Task: estimate the DD-PBE0 on HSE06 geometries result for F on O's site next to Nb on Hf's site in monoclinic HfO2 (space group P21/c) (charge 0, spin 1, on the O site with 3 Hf at a mean 2.08 Å, about C1 symmetry, nucleus: Nb with 6 O at 2.09 to 2.27 Å and 1 F at 2.22 Å, part of the defect and with the most spin) (remark: transition-metal guests' couplings missed their lab check; much of the isotropic part may be the PAW potential's error; the PAW potential put a test molecule's isotropic part far off; the orbital term is left out, and may be large).
Answer: isotropic part of the ⁹³Nb hyperfine tensor -267 MHz

Q: What does PBEsol on HSE06 geometries give for the Nb(Zr)–V(O) center in monoclinic zirconia (space group P21/c, #14) (charge -1, spin 1, on the O site with 4 Zr at a mean 2.21 Å, about C1 symmetry, nucleus: Nb with 6 O at 2.12 to 2.27 Å, part of the defect and with the most spin) (remark: transition-metal guests' couplings missed their lab check; much of the isotropic part may be the PAW potential's error; the PAW potential put a test molecule's isotropic part far off; the orbital term is left out, and may be large)?
A: The isotropic part of the ⁹³Nb hyperfine tensor is -89.1 MHz.